Computed values

crystal, case, method, remark, result
orthorhombic GeSe, Cr interstitial, DD-RSH-CAM, a lower state may be missing; a less sure level; less sure for a partly filled d or f shell; this method missed its lab check, charge-state transition level (2+/+) referenced to the VBM 0.69 eV; charge-state transition level (2+/+) under the CBM 0.61 eV
wurtzite BeO, substitutional N impurity at the O site, r²SCAN with HSE06 band edges, an unsure finite-size correction; the carriers may be the host's own; a charge may not be stable; the host's gap may be too narrow; this method missed its lab check, charge-state transition level (3+/2+) referenced to the VBM 0.49 eV; charge-state transition level (3+/2+) under the CBM 9.08 eV